Calculated properties

- cubic perovskite TiBaO3: GW (G0W0@PBE) calculated smallest direct gap 3.213 eV; vs expt.: band gap = 3.41 eV (thermal gap from high-temperature equilibrium conductivity (above 600 C), conductivity minimum vs PO2)
- ScIn2AlO6 (space group R3), -1% uniaxial strain along [0001]: GGA-PBE volume 12 Å³/atom
- Ag2Ni (space group Immm, no. 71): GGA-PBE volume 16 Å³/atom
- Ni3Pt2Co3 (space group P-4m2, no. 115), +1.6% (001) biaxial strain: rSCAN density of states within about 0.2 eV of the Fermi level 0.735 states/eV per atom, spin polarisation near the Fermi level -60.73 %, largest spin moment on one atom 2.115 μB, energy relative to the unstrained cell 4.584 meV/atom, mean in-plane stress, positive in tension 3.846 GPa